R-niobia(001) surface was studied in r2SCAN+rVV10, where its semilocal ionisation energy equals 8.60 eV and its semilocal electron affinity equals 5.98 eV. When Nb2O5 (phase not stated) is measured, the ionisation energy is 7.79 eV and the electron affinity is 4.25 eV (from conduction band minimum versus vacuum).
monoclinic AuPO3 in P21/c was studied in r2SCAN, where its volume equals 16.4 Å³/atom.
Within HSE06, monoclinic RbCa2Th2Ti4VO16 in C2/c is found to have a calculated least direct gap of 1.62 eV.
trigonal Al4Mo2O9 in P-3c1 was studied in HSE06, where its net magnetic moment equals 0.00 μB/atom.
Within r2SCAN, hexagonal W10Ge2C9 in P-6m2 is found to have a density of 14.68 g/cm³, an energy above competing phases of 92 meV/atom, a cohesive energy of 7.49 eV/atom and a states at Fermi level of 0.23 per eV per atom.
Within r2SCAN, orthorhombic Ca4Ti3O10(010) surface in Pmc21 (remark: perhaps lowered by a distortion) is found to have a surface energy of 1.01 J/m2.
orthorhombic La3Bi5O8I4Cl4 in Pmm2 was studied in r2SCAN+rVV10, where its density equals 7.02 g/cm³, its energy above competing phases equals 28 meV/atom and its cohesive energy equals 4.53 eV/atom.
tetragonal NaTa7Ge7Sb7 in P4/nmm was studied in r2SCAN+rVV10, where its net magnetic moment equals 0.00 μB/atom.